Calculated properties

compound, space group, method, formation energy [eV/atom]
intermetallic Y5Au2Sn, No. 140, r2SCAN, -0.78